First-principles data

1. B6As5Sb (space group Cm, #8): PBEsol mean As-site bond distance (CN = 4) 2.086 Å
2. Cs6GaBAs4 (space group C2, #5): PET-MAD-S 1.6+D3(BJ) (machine-learned potential) formation energy from the elements -0.56 eV atom⁻¹
3. Sc3VN4 (space group P2/c, #13): PBEsol magnetic moment 0.00 Bohr magnetons per atom
4. WAs (space group Pnma, #62), +3% (001) biaxial strain: r2SCAN maximum distance from W to its first-shell neighbors 2.757 Å, ε_zz (z normal to the (001) plane) -2.453 %
5. Rb2UBr6 (space group Fm-3m, #225), +3% (001) biaxial strain: PBEsol+SOC magnetic moment 0.18 Bohr magnetons per atom
6. NbPt3S8 (space group P-3m1, #164): r2SCAN+D3(BJ) atomic volume 19.0 Å³/atom
7. LaNi3PtAl6 (space group Amm2, #38): r2SCAN-L calculated band gap 0.00 eV
8. Ga2CrTeO8 (space group Cmmm, #65): LDA+SOC magnetic moment 0.17 Bohr magnetons per atom
9. NbMo3Se6Te2 (space group P3m1, #156): HSE06+D3(BJ) calculated band gap 0.00 eV
10. Rh2Cu7 (space group P-31m, #162): r2SCAN atomic volume 12.1 Å³/atom
11. Co3Ir2Si5 (space group P4/mmm): mBEEF magnetic moment 0.25 Bohr magnetons per atom
12. LiBiOSe (space group P4/nmm, #129): SevenNet-l3i5 (machine-learned potential) atomic volume 18.1 Å³/atom